First-principles data

r2SCAN-D4//ωB97X-D3(BJ) predicts that the gas-phase dissociative ionization e⁻ + Ga(dmae) → Ga⁺ + dmae + 2 e⁻ (dmae: 2-dimethylaminoethoxo) (remark: not checked against measurements) has a 0 K thermochemical threshold energy of 10.32 eV. rev-vdW-DF2 predicts that the reaction of adsorbed cyclo[C(CHCH)CCHCHCH] with adsorbed O to adsorbed cyclo[C(CHC)CCHCHCH] and OH on Rh(211) (remark: not checked against measurements) has an energy change of the surface reaction, each species adsorbed on its own of -0.19 eV. r2SCAN meta-GGA gives an O atom (bonded to 2 In and 1 Ga; 3.42 Å from the defect) at an O vacancy holding one H (charge +1; as H on metal; the missing O was bonded to 3 In and 1 Zn; nearest metals Zn at 1.9 Å, In at 2.1 Å, In at 2.5 Å, In at 2.6 Å and Zn at 3.5 Å) in a-InGaZnO (In:Ga:Zn = 2:1:1) (remark: such values missed their lab check; a learned potential made the glass) an electric quadrupole coupling constant C_Q of the O-17 nucleus of 4.06 MHz and a quadrupolar asymmetry parameter ηQ of 0.64. PBE0-D3(BJ)//ωB97X-D3(BJ) gives the gas-phase ligand-exchange reaction TaF5 + SiH2Cl2 → TaClF4 + SiH2ClF (remark: not checked against measurements) a ΔHr(T = 298 K) of -11.5 kJ mol⁻¹. DFT (PBEsol) predicts that Ti at the coincidence boundary between Mo (110) and 3C-SiC (111) terminated by Si (one solute per 0.84 nm² of interface, lattice-matched at 6:5 surface cells with a 19.5° twist, mismatch strain of 2.3% and 0.2% taken up by SiC) (remark: the same calculation in r2SCAN missed its lab check; an idealized interface, with no sites tried inside the SiC) has a Rice-Wang embrittlement energy per solute atom, signed negative for embrittlers and positive for cohesion enhancers, solute ending up on the Mo fracture surface of -0.03 eV. r2SCAN+rVV10 gives the band of the O-H stretch of OH bonded to two Al (mixed with the O-H stretch of weakly hydrogen-bonded OH bonded to two Al; one mode per cell) at the reacting site after the step O-H* + SiH2Cl2 → O-SiH2Cl* + HCl on surface-hydroxylated α-Al2O3(0001) with bridge-bonded OH at an areal density of 15.3 nm⁻² (1.4 nm² per periodic cell) (remark: not checked against measurements; the product may have lower forms) an out-of-plane IR intensity per cell of 0.2 km/mol. RPBE on rescaled rev-vdW-DF2 geometries gives Mg_Ru in Ru(0001) (site depth 4.2 Å) (remark: the same calculation in rev-vdW-DF2 missed its lab check on pure metals) a reaction energy ΔE for host + Mg(s) → Mg-substituted host + Ru(s) of 0.61 eV. rev-vdW-DF2 gives substitutional In on one Al site 2.3 Å below the Al-terminated θ-CuAl2(001) surface (remark: this method missed its lab check on pure metals) a ΔE for host + InH3(g) → host with In in place of one Al + 3/2 H2(g) + Al(s) of -1.40 eV and a segregation energy relative to the equivalent site 4.7 Å below the surface (negative if this site is favored) of 0.05 eV. r2SCAN+rVV10 gives the Ni interstitial (Ni_i) in alpha-germanium monoselenide [Pnma, #62] (remark: this charge state isn't settled) a d_min(Ni–Ge), q = +2 of 2.31 angstrom. ωB97M-V//ωB97X-D3(BJ) gives electron-induced heterolytic cleavage of gas-phase B(SiH3) into the B cation and the SiH3 anion (remark: not checked against measurements; a structure keeps a stray imaginary mode) a 0 K thermochemical threshold energy of 9.38 eV. rev-vdW-DF2 predicts that Ir(PF3)3* → Ir(PF3)2* + PF3* on Si-terminated IrSi(011) (lattice parameters b < a < c) (remark: this method puts whole depositions too far uphill) has an energy change of the surface reaction, each species adsorbed on its own of -0.59 eV. r2SCAN-D4//ωB97X-D3(BJ) gives gaseous Rh(NH3) (name: amminerhodium) (remark: not checked against measurements) a vertical ionization potential of 6.04 eV and an AIE of 6.07 eV. CCSD(T)//ωB97X-D3(BJ) gives the gas-phase dissociative electron attachment e⁻ + HfEtCl → HfCl⁻ + C2H5 (remark: not checked against measurements; the spin-orbit correction may lower a closed shell slightly too much) a 0 K thermochemical threshold energy of 2.55 eV. transition-state theory on r2SCAN+rVV10 gives the reaction Ru(tmm)(CO)3 → Ru(tmm)(CO)2* + CO (Ru(tmm)(CO)3 = tricarbonyl(trimethylenemethane)ruthenium) at a full inhibitor layer of butylphosphonic acid (bound by BuPO3H2 + OH* → PC4H10O3* + H2O; 1.4 per nm²), less one molecule per cell, on amorphous WO3 with 4.1 OH per nm² (a model of tungsten's native oxide) (1.46 nm² cell, gas at 10 Pa) (remark: not checked against measurements; an unconfirmed saddle; one patch of a glass that a learned potential made; with estimated vibrations) a lg(r_net / s⁻¹) per site, competing pathways excluded, T = 150 °C of -11.5, a lg(r_net / s⁻¹) per site, competing pathways excluded, T = 250 °C of -9.4 and a lg(r_net / s⁻¹) per site, competing pathways excluded, T = 350 °C of -8.0. r2SCAN meta-GGA gives a Si dangling bond (backed by one Ge, one O and one Si) near the interface of HfO2/SiO2 on Si0.5Ge0.5(001) strained to Si (0.4 Å into the Si0.5Ge0.5 from interface 4, the lower (001) face of Si0.5Ge0.5 against SiO2, total charge 0, reaction: Si-H → bare Si + H in a nearby bond) (remark: one path at one site in one model; the bonds that change differ from those named; only H's modes are counted; the same calculation in HSE06 missed its lab check) a change in forward barrier height due to zero-point energy, for hydrogen of -0.059 eV, a change in forward barrier height due to zero-point energy, deuterated of -0.042 eV, a zero-point correction to the reverse barrier with hydrogen of -0.069 eV, a change in reverse barrier height due to zero-point energy, D case of -0.049 eV, a zero-point energy of the products minus that of the reactants, with hydrogen of 0.010 eV and a reaction-energy shift from zero-point motion for ²H of 0.007 eV. r2SCAN+rVV10 predicts that ZrO2:La,Si (antipolar Pbca, La = 12.5% of cations, Si = 6.25% of cations, compensating V_O = 3.12% of O sites) (0 GPa, Zr26La4Si2O62 quasirandom supercell, single configuration) (remark: not checked against measurements; the polar phase is strongly distorted) has an energy difference from the polar Pca2_1 phase, E − E(Pca2_1) of -6.4 meV per formula unit. r2SCAN+rVV10 gives a Cl atom (bonded to W) of intact adsorbed WCl5 on clean (110) surface of RuAl (at a coverage of 1.00/nm²) (remark: at best metastable, as a reacted form is lower) a Cl–W bond length of 2.36 angstrom and a z coordinate relative to the highest non-hydrogen atom of the slab without adsorbate of 4.6 angstrom. PBE0-D3(BJ) predicts that gaseous AlMeCl2(thf) (thf: tetrahydrofuran) has an Al-C bond length (central atom to ligand) of 1.941 angstrom, a shortest Al-Cl bond length (center to ligand) of 2.130 angstrom, an upper end of the range of central Al to ligand Cl distances of 2.146 angstrom, an Al-O bond length (central atom to ligand) of 1.919 angstrom, an intrinsic atomic orbital (IAO) charge of the central Al atom of 1.03 e and a QTAIM atomic charge q(Al) at the central atom of 2.41 e. r2SCAN+rVV10 predicts that a normal In-O bond near the interface of amorphous Al2O3 on bixbyite In2O3(001) (0.6 Å into the bixbyite In2O3 from interface 2, total charge 0, reaction: In-O + H2O → In-OH + H-O) (remark: one path at one site in one model; not checked against measurements) has a reverse activation energy of 0.27 eV. ωB97M-V//ωB97X-D3(BJ) gives IrF2(NH2)⁺ → IrF(NH2)⁺ + F (gas phase) (remark: not checked against measurements) a 0 K dissociation energy of 3.76 eV. r2SCAN+rVV10 gives the band of the bend of OH bonded to Si (mixed with the motion of the slab's own bonds; Si-O stretch of OH bonded to Si; the 3rd highest in wavenumber of 4 such; one mode per cell) at the reacting site before the step O-H* + Hf(NEtMe)4 → O-Hf(NEtMe)3* + HNEtMe on amorphous SiO2 surface model (OH coverage = 4.1 nm⁻²) (1.5 nm² per periodic cell) (remark: not checked against measurements; one small patch, and a learned potential made the glass; less sure, as it couples to atoms that were held) an out-of-plane IR intensity per cell of 62 km/mol. r2SCAN+rVV10 predicts that a 5-layer stack of BN in Ab Ba Ac Cb Bc stacking (sites lettered from the bottom, anions in capitals) (remark: not checked against measurements) has an Eb per interface of 21.43 meV Å⁻², a ΔV (top vacuum − bottom vacuum) of 249.3 mV and an out-of-plane 2D polarization (positive upward) of 2.207 pC/m. r2SCAN + Boltzmann transport with a constant relaxation time predicts that Ca5Pd6Ge6 [Im-3m] (r2SCAN structure) (remark: this method missed its lab check on Hall coefficients for a constant mean free path; the mean Hall coefficient's sign depends on the scattering that is assumed) has a low-field Hall coefficient R0 at T = 295 K of -0.144 ×10⁻¹⁰ m³/C. RPBE on rescaled r2SCAN geometries predicts that the N interstitial (N_i) in scandium trialuminide (Al3Sc) [Pm-3m, #221] (in 1 bar NH3 + 1 bar H2, provided no compound precipitates) (remark: not checked against measurements; beyond the dilute limit, so only a formal value) has a log10 of the nitrogen solubility (atoms per host atom) at 400 °C of -1.7 and a log10 of the nitrogen solubility (atoms per host atom) at 800 °C of -0.4. LC-ωPBE-D3(BJ)/SMD//B3LYP-D4 predicts that the aqueous cleavage of the Sn-O bond of Sn(CH3)(OH)2-OSn(OH)2CH3 (a cluster model of a tin-oxo resist) by HCl (3 further explicit waters, etchant at 1 mol/L, its parts already together, a path on which the metal first binds the new group) (remark: this method missed its lab check; the change with temperature is unreliable; the metal has fewer neighbors than in many solids, so may react far more easily than its film; the metal may hold too few waters; ωB97M-V's barriers on metals are below measured ones; forms with a further bridge, which can be much lower, were left out) has a common logarithm of the transition-state theory (TST) rate per bond per second with 1 molar pre-associated etchant at 80 °C of 8.6. RPBE//rev-vdW-DF2 predicts that CH2NH2(ads) → CH2(ads) + NH2(ads) on Ni(111) has an activation energy from the adsorbed reactant of 1.21 eV. B2GP-PLYP-D3(BJ)//ωB97X-D3(BJ) predicts that the polar dissociation of an isolated GaF(OH)2 molecule to GaF(OH)⁺ and OH⁻ by electron impact (remark: not checked against measurements) has a 0 K thermochemical threshold energy of 11.02 eV. optB88-vdW//rev-vdW-DF2 predicts that the reaction Co(CH3CH(CH2)NC(CH3)NCH(CH3)CH3)(iPr-amd)* → Co(iPr-amd)* + CH3CH(CH2)NC(CH3)NCH(CH3)CH3* on Al/Co-terminated CoAl(110) (iPr-amd: N,N'-diisopropylacetamidinate) (remark: this method puts whole depositions too far uphill; the program warned about an electronic state) has an energy change of the surface reaction, each species adsorbed on its own of -0.77 eV. r2SCAN+rVV10 predicts that one Hf atom on a freestanding ML h-BN membrane with a single N-site vacancy (V_N) (adsorption minimum, atom coming from beneath the sheet) (remark: this method missed its lab check) has a height above the mid-plane of the sheet of -1.93 angstrom. optB88-vdW//rev-vdW-DF2 predicts that bromine transfer from adsorbed SiBrI2 to the Si-terminated TiSi(210) surface (b < c < a setting) to form adsorbed SiI2 (remark: the same calculation in rev-vdW-DF2 missed its lab check; no saddle was found on the path) has an activation energy along the proposed path, from the adsorbed reactant of 0.03 eV. r2SCAN+rVV10 predicts that a slab model of the monoclinic HfO2 (010) surface (P21/c, free-standing, 6 cation layers) (ε∥ = -3% (biaxial), no surface passivation) (remark: not checked against measurements) has an average cation Bader charge in cation layer 1 from the surface (averaged over both surfaces) of 2.59 e, an average cation Bader charge in cation layer 2 from the surface (averaged over both surfaces) of 2.63 e and an average cation Bader charge in cation layer 3 from the surface (averaged over both surfaces) of 2.64 e. PW6B95-D3(BJ)//ωB97X-D3(BJ) gives the gas-phase ligand exchange HfCl4 + SiH3N(CH3)2 → Hf(N(CH3)2)Cl3 + SiH3Cl (remark: not checked against measurements) a ΔHr(T = 298 K) of 21.9 kJ mol⁻¹.